Computed values

tetragonal Nb2NiPd9 [I4/mmm] by PBEsol → G 86 GPa, Young's modulus 229 GPa
monoclinic CrSi2O5 [C2/m], transition: Néel by HSE06 fit to orders → molecular-field Néel point (HSE06 fit to ordered spin states) 681 K, Curie-Weiss temperature from HSE06 energy mapping -767 K, HSE06 spin-wave bandwidth from exchange constants fitted to magnetic orderings 86 meV, magnon speed from a fit to HSE06 energies of magnetic configurations 33.8 km s⁻¹
TlLa2InO6 [P21/c] by HSE06 → net spin moment 0.0 μ_B/atom
tetragonal Rb2KZrSeClF4 [P4mm] by r2SCAN → density ρ 3.17 g/cm3, signed distance to the hull of all other phases (positive above) 29 meV per atom, energy of cohesion 4.49 eV atom⁻¹
Co3MnSe4 [P-4m2] by r2SCAN+rVV10 → V/N 22 Å3/atom
monoclinic SbO2F [C2/c] by HSE06 → calculated band gap 3.3 eV
monoclinic Li2Mn2GeO5 [Cm] by r2SCAN → calculated band gap 0.8 eV
(211) cubic Pb3YBiSe3 surface [Pm-3m] by r2SCAN+rVV10 (remark: perhaps lowered by a distortion) → surface energy γ 0.3 J/m²
(102) tetragonal TlZr2O2 surface [I4/mmm] by r2SCAN (remark: perhaps lowered by a distortion) → surface energy γ 1.2 J/m²
monoclinic Ba3MgTe4 [P2/m] by r2SCAN → density ρ 4.67 g/cm3, signed distance to the hull of all other phases (positive above) 54 meV per atom, energy of cohesion 3.91 eV atom⁻¹
monoclinic Ti3MoN5 [P21/m], non-spin-polarized by r2SCAN → V/N 10 Å3/atom
orthorhombic Ni3PdSb3 [Pmn21] by r2SCAN+rVV10 → V/N 17 Å3/atom